DFT results

Q: What does DFT-PBEsol give for a single Ag adatom on clean InP(110) (remark: the same calculation in r2SCAN+rVV10 missed its lab check on barriers)?
A: The hopping diffusion barrier in the easiest direction is 0.232 eV and the hopping diffusion barrier in the second easiest direction is 0.843 eV.

Task: estimate the r2SCAN+rVV10 result for a single In adatom on the Ta(100) surface (remark: this method missed its lab check on barriers).
Answer: hopping diffusion barrier in the easiest direction 0.950 eV

Q: What does RPBE give for a single Cu adatom on Al(111) with Mn in a quarter of its top layer (remark: not checked against measurements; the adatom is metastable, as it's lower once it enters or rearranges the surface; the adatom is partly embedded, or the surface buckles under it; the added element's arrangement is assumed)?
A: The hopping diffusion barrier in the easiest direction is 0.411 eV.

Task: estimate the RPBE result for a single Sb adatom on the Ir(100) surface (remark: the same calculation in r2SCAN+rVV10 missed its lab check on barriers).
Answer: hopping diffusion barrier in the easiest direction 0.989 eV

Q: What does RPBE give for a single Si adatom on clean ZrN(100) (remark: the same calculation in r2SCAN+rVV10 missed its lab check on barriers; the program warned about an electronic state)?
A: The hopping diffusion barrier in the easiest direction is 1.820 eV.

Q: What does DFT-PBEsol give for a single Cl adatom on clean MgO(100) (remark: the same calculation in r2SCAN+rVV10 missed its lab check on barriers)?
A: The hopping diffusion barrier in the easiest direction is 0.226 eV.

Task: estimate the DFT-PBEsol result for P₁/h-BN monolayer (single adatom) (remark: the same calculation in r2SCAN+rVV10 missed its lab check on barriers; the search for paths was incomplete; a saddle lies slightly off the traced path; the saddle is unconfirmed; assumes that the spin changes freely along the path; functionals disagree on its spin).
Answer: hopping diffusion barrier in the easiest direction 0.192 eV

Task: estimate the r2SCAN+rVV10 result for a single W adatom on Pt(111) under 1.5% of biaxial compression (remark: not checked against measurements; the program warned about an electronic state).
Answer: hopping diffusion barrier in the easiest direction 0.281 eV and barrier for exchange with a surface atom 0.891 eV